Computed values

When monoclinic Ca$_2$Sr$_2$Si$_3$GeN$_4$ (Pm) is calculated with HSE06 hybrid DFT (remark: doubtful: it includes the strain energy of another functional's geometry), the ΔE$_{mix}$ vs. P21/m SrCaGe$_2$N$_2$ and P21/m SrCaSi$_2$N$_2$ is 24.51 meV/atom.

We ran DFT-LDA on monoclinic Ca$_2$Sr$_2$SiGe$_3$N$_4$ (Pm) (remark: doubtful: it includes the strain energy of another functional's geometry) and found that its ΔE$_{mix}$ vs. P21/m SrCaGe$_2$N$_2$ and P21/m SrCaSi$_2$N$_2$ is 1.989 meV/atom.